Task: estimate the LDA result for a (110) slab of PdSc (thickness: approx. 9 Å).
Answer: WF 3.06 eV

Task: estimate the PBEsol result for the (110) surface of V4MoMn5 (P4/mmm) (4.0 Å film).
Answer: WF 4.68 eV

Task: estimate the LDA result for the (010) Ga2IrSr2 surface (C2/m) (8.7 Å slab).
Answer: WF 2.68 eV

Task: estimate the vdW-DF-C09 result for the (110) Co3Ti2Y surface (P4/mmm) (10.5 Å slab).
Answer: WF 3.17 eV

Task: estimate the PBEsol result for a free-standing 2D crystal of F3OW.
Answer: WF 5.57 eV

Q: What does PBEsol give for the (100) Ta4W surface (I4/m) (10.9 Å slab)?
A: The WF is 4.10 eV.

Q: What does HSE06 give for the (110) TiV5 surface (C2/m) (7.3 Å slab)?
A: The WF is 3.79 eV.

Q: What does BEEF-vdW give for the (11-20) CaIrLa2 surface (R-3m) (8.3 Å slab)?
A: The WF is 3.05 eV.

Task: estimate the LDA result for the (100) CSi2 surface (I-4m2) (9.7 Å slab) (remark: doubtful: the k-mesh, or the interpolation on it, may be too coarse).
Answer: WF 4.70 eV

Q: What does r²SCAN give for the (100) CoMnS3 surface (P21/m) (17.0 Å slab) (remark: doubtful)?
A: The WF is 5.59 eV.

Task: estimate the r²SCAN-L result for the (110) IrLi4O5 surface (I4/m) (9.4 Å slab).
Answer: WF 4.57 eV

Q: What does PBEsol give for the (10-10) C5NNb6 surface (P-31m) (13.8 Å slab)?
A: The WF is 4.18 eV.

Q: What does vdW-DF3-opt2 give for a (010) slab of CrV (approximately 10 Å thick, {110} in cubic notation)?
A: The WF is 5.07 eV.

Q: What does PBEsol give for the (010) Ir3Mg2Zn3 surface (Amm2) (17.8 Å slab)?
A: The WF is 4.64 eV.

Q: What does PBEsol give for the (101) CuGa2Pd3 surface (P4/mmm) (11.7 Å slab)?
A: The WF is 4.48 eV.

Task: estimate the vdW-DF result for the (10-10) surface of Sc3Au2CuZn3 (P-62m) (12.2 Å film).
Answer: WF 3.25 eV